## baddeleyite (ZrO2), Ru incorporated on the Zr sublattice, charge -3, spin 1/2, about C1 symmetry, nucleus: Zr with 7 O at 2.01 to 2.30 Å and 1 Ru at 2.79 Å, 2.79 Å from the atom with the most spin
DFT-HSE06 results
remark: not checked against measurements; this charge is never the stable one
quadrupolar coupling constant of ⁹¹Zr: -19.0 MHz
η: 0.69